Simulation summary

We ran rev-vdW-DF2 on SiH(CH3)3/Ir(111) precovered with hfac at a density of 1.9 nm⁻² (1.61 nm² cell, hfac: hexafluoroacetylacetonate) and found that its shortest H-Ir distance (adsorbate H, surface Ir) is 1.76 angstrom, its longest intra-adsorbate C-Si bond length is 1.87 angstrom and its d_Si–H of the adsorbed species is 1.67 angstrom.